Zn<sub>6</sub>MnO<sub>8</sub> (space group Fm-3m, cubic) / PBE / V/N: 10.7 Å3/atom
Sr<sub>2</sub>PbHfO<sub>6</sub> (space group P4/mmm, tetragonal) / HSE06 / calculated band gap: 1.95 eV
Ca<sub>3</sub>SnS (space group Pm-3m, cubic) / WC (remark: doubtful: it includes the strain energy of another functional's geometry) / ΔE<sub>f</sub>: -1.16 eV per atom
BN, sheet, +0.75% biaxial strain in its plane / MACE-MPA-0 (machine-learned potential) / strain energy per atom: 2.490 meV atom⁻¹ / mean in-plane 2D stress (positive = tensile): 1.933 N/m
Au<sub>2</sub>Ga<sub>2</sub>Se<sub>3</sub>Te (space group P3m1, trigonal) / PBE+D3(BJ) / ρ: 7.323 g/cm³ / average nearest-neighbor distance ⟨d<sub>NN</sub>⟩: 2.574 Å / lattice parameter along the a axis: 4.394 Å / cell length c: 12.18 Å / mean bond length between the Au site and its 4 nearest neighbours: 2.555 Å
GaB<sub>5</sub>As<sub>6</sub> (space group Pmm2, orthorhombic) / HSE06@PBE / calculated min. direct gap: 1.203 eV
Ti<sub>5</sub>Al<sub>2</sub>C<sub>3</sub> MAX phase, (0001)-plane biaxial strain: +3%, cell clamped out of plane / PBEsol / average DOS within approximately ±0.2 eV of the Fermi level: 0.321 states/eV per atom / strain energy per atom: 28.40 meV atom⁻¹ / mean in-plane normal stress in the tension-positive convention: 11.15 GPa
GaAl3N4 (space group P-4m2), -3.6% biaxial strain in the (110) plane / BLYP (remark: without LO-TO splitting) / highest optical phonon frequency at Γ: 807 cm-1
PtPdTi<sub>2</sub>Ge<sub>4</sub> (space group Pm, monoclinic) / PET-OMat-S (machine-learned potential) / K<sub>0</sub>: 116 GPa
ThVB<sub>4</sub> (space group Cmmm, orthorhombic) / SevenNet-0 (machine-learned potential) / G<sub>VRH</sub>: 81.63 GPa / Hill Young's modulus E<sub>H</sub>: 218.4 GPa / Poisson's ratio (Voigt–Reuss–Hill average): 0.338 / v<sub>L</sub> (polycrystal): 6.355 km s⁻¹ / aggregate shear-wave velocity V<sub>S</sub>: 3.145 km s⁻¹ / elastic Debye temperature θ<sub>D</sub>: 473.5 K
Pb<sub>3</sub>SeTe<sub>2</sub> (space group C2/m, monoclinic) / r²SCAN / V/N: 33.0 Å3/atom
Sn<sub>3</sub>Ge<sub>5</sub>Se<sub>7</sub>Te (space group Pm, monoclinic) / HSE06@PBE / calculated min. direct gap: 1.064 eV
rhombohedral perovskite potassium niobium oxide / LDA (VWN) / calculated min. direct gap: 2.980 eV
C<sub>5</sub>Si<sub>7</sub> (space group Cm, monoclinic) / PET-OMat-S (machine-learned potential) / ΔE<sub>f</sub>: 0.46 eV per atom
HfSSe (space group Pm), -1% biaxial strain in the (001) plane / PBE+D3(BJ) / strain energy per atom: 2.371 meV atom⁻¹ / mean in-plane normal stress in the tension-positive convention: -1.604 GPa
rock-salt PbSe (space group Fm-3m) / GW (G0W0@PBE) / calculated band gap: 0.59 eV [experiment: band gap = 0.28 eV (300 K)]